AuSn (Fddd, orthorhombic), 119Sn Mössbauer spectroscopy | DFT (r2SCAN) | Sn isomer shift δ (vs. CaSnO$_3$ or SnO$_2$) 2.44 mm/s | electric quadrupole splitting at the tin nucleus -0.42 mm/s | zz component of the Sn electric-field-gradient tensor in its principal axis system 4.91 ×10²¹ V/m² | EFG asymmetry parameter η at the Sn site 0.51
MgTaFe4 (F-43m) | DFT (r2SCAN) | Ta 5d PDOS at E$_F$ (states/eV/Ta atom) 0.38 | Fe 3d PDOS at E$_F$ (states/eV/Fe atom) 0.33